DFT results

crystal; space group; case; theory; remark; result; expt.
rhombohedral Ga₂S₃; R-3c; (11-20) face, film 9.3 angstroms in thickness; PW91; -; electron affinity χ 5.7 eV; -
In2GaAlP4; P3m1; -; PBEsol; -; "lattice constant a 3.994 Å; unit-cell parameter c 13.17 Å"; -
rhombohedral Hf₂Zr₂CN₃; R3m; (11-20) face, film 6.4 angstroms in thickness; PBEsol; -; workfunction 3.3 eV; -
luzonite-type In₀.₂₅Ga₀.₇₅As; -; point defect Va_In⁰, supercell of 32 atoms; r²SCAN+D3(BJ)-ATM; doubtful: the moment doesn't fit the electron count, so bands are partly filled on this k-mesh; "total spin magnetic moment of the cell 1.889 Bohr magnetons; maximum atom-resolved spin moment 0.167 Bohr magnetons"; -
monoclinic ZrSn₂GeO₈; Pm; -; PBEsol; -; "hole conductivity effective mass (directional harmonic mean) 1.580 mₑ; Sn₃GeO₈–Zr₃GeO₈ mixing energy (P2/m endmembers as reference) 3.697 meV/atom"; -
orthorhombic Nb₂WMoS₈; Pmm2; -; PBE+D3(BJ); -; "lattice constant a 3.234 Å; length of lattice vector b 11.94 Å; unit-cell parameter c 5.609 Å"; -
trigonal Cr₄MoW₃N₈; P-3m1; -; PBE; doubtful; formation enthalpy -0.3 eV/atom; -
zircon-type ScAsO₄; -; -; LDA; -; average volume per atom 11 A^3/atom; -
MnFe2Ni9; P2/m; Cu substituting for Ni (site 2 of 4), 1 in 18; PBE; -; "lattice constant a 5.027 Å; length of lattice vector b 3.566 Å; unit-cell parameter c 7.961 Å; average of the 12 shortest interatomic distances from the doping site 2.532 Å; relative variation of the volume per atom 0.435 %"; -
monoclinic BiSbSeTe₂; C2/m; -; PET-MAD-S 1.6+D3(BJ) (machine-learned potential); -; bulk modulus K 25 GPa; -
tetragonal ZrTi₃VN₅; I4mm; -; PBE; -; formation enthalpy -1.5 eV/atom; -
monoclinic Pt₃NiSiGe₃; Pm; -; r²SCAN+rVV10; -; density of electronic states g(E) within roughly 0.4 eV on either side of the Fermi level 0.279 states/eV per atom; -
orthorhombic Ta₂O₅; Cmmm; (010) face, film 6.5 angstroms in thickness; r²SCAN; -; electron affinity χ 3.5 eV; Ta2O5 (phase not stated): electron affinity 3.3 eV
3C-SiC; F-43m; (110) face, 18.6 Å slab, dangling bonds saturated with H; LDA; -; electron affinity χ 3.7 eV; -
SnGeSiN4; Pm; neutral Sn-on-Ge antisite (site 1 of 2), 28-atom cell, from the pure elements; PET-MAD-S 1.6+D3(BJ) (machine-learned potential); -; formation enthalpy 1.6 eV; -
WTe₂; -; ultrathin sheet; PBE; -; ionization energy 4.7 eV; -
tetragonal LiAg; I4₁/amd; (001) face, film 7.5 angstroms in thickness; PBE; -; workfunction 3.4 eV; -
Zn2SSe; R3m; (11-20) surface, 5.8 Å film; PBEsol; -; electron affinity χ 3.7 eV; -
Ni2AlAs; Pmc21; (010) surface, 11.1 Å film; PBEsol; -; workfunction 4.7 eV; -
trigonal HfSSe; P-3m1; point defect Sb_S, site fraction 1/8; HSE06; doubtful; "total spin magnetic moment of the cell 0.000 Bohr magnetons; maximum atom-resolved spin moment 0.000 Bohr magnetons"; -
cubic Ba₂ZrTiO₆; Fm-3m; point defect Hf_Zr, site fraction 1/4; MACE-MPA-0 (machine-learned potential); -; energy of substitution -0.7 eV; -
MgO; -; (110)-oriented film, approximately 8 Å thick, with Cd on the outermost Mg sites; PBE; -; computed min. direct gap 1.004 eV; -
monoclinic ordered WSe₀.₅Te₁.₅; Pm; point defect Nb_W (site 2 of 4), Nb doping level: 25%; r²SCAN+D3(BJ); -; "lattice constant a 6.356 Å; length of lattice vector b 3.372 Å; average of the 8 shortest interatomic distances from the doping site 2.833 Å; relative variation of the volume per atom 0.664 %"; -
rock-salt HfC; -; point defect Va_C⁰, C-rich limit, 32-atom supercell; PBEsol; -; formation enthalpy 1.4 eV; -
tetragonal YZnAsO; P4/nmm; (100) face, film 5.9 angstroms in thickness; LDA; -; ionization energy 3.6 eV; -
α-PtO₂; P-3m1; ultrathin sheet, number of layers: 5; PBE+D3(BJ); -; cleavage energy 0.5 J m-2; -
hcp Cu; -; (0001) face, film 8.2 angstroms in thickness; PET-OMat-S (machine-learned potential); -; surface formation energy 1.4 J m-2; Cu (Fm-3m): mean surface energy 1.7 J/m² (solid-vapor)
rhombohedral ordered Ga₀.₅Al₁.₅O₃; R-3; (11-20) face, film 9.7 angstroms in thickness; PBEsol; -; surface formation energy 1.7 J m-2; -
γ′-NbCo₃; -; point defect Va_Nb⁰, Co-rich limit, 32-atom supercell; PBEsol; -; formation enthalpy 3.5 eV; -
tetragonal Fe₅Co₄Ni; P4/mmm; (110) face, film 5.9 angstroms in thickness; PBEsol; -; "mean NN distance 2.377 Å; z_max − z_min of the slab's atomic positions 4.075 Å; minimum interatomic distance 2.321 Å"; -
Ag2NiSn; P4/nmm; (100) surface, 8.3 Å film; PBE; -; workfunction 4.4 eV; -
monoclinic GeSiN₂O; Cm; point defect Va_Ge⁰, supercell of 30 atoms; PBEsol; -; "mean outward NN displacement Δr around the defect -0.077 Å; maximum atomic displacement in the host lattice 0.447 Å"; -